Q: What does BLYP give for tetragonal KHF2?
A: The theoretical widest gap near the Fermi level is 7.287 eV and the theoretical gap between filled and empty levels is 7.287 eV.

Q: What does DFT (LDA) give for substitutional Ag on the Mg site (next to 10 Mg and 2 Sn) in Mg6SnAs (Amm2) (8.33% Ag)?
A: The density of states within about 0.4 eV of the Fermi level is 0.347 states/eV per atom.